When SmLuO3 (space group Pnma) is calculated with GGA-PBE, the formation enthalpy is -3.42 eV per atom.

We ran r2SCAN+U on Ca2LaMn2O7 (space group I4mm, no. 107) and found that its formation enthalpy is -2.84 eV per atom.

When KCuThS3 (space group Cmcm) is calculated with r²SCAN, the formation enthalpy is -1.70 eV per atom.

When Tl2HgSnS4 (space group I-42m, no. 121) is calculated with r²SCAN, the formation enthalpy is -0.43 eV per atom.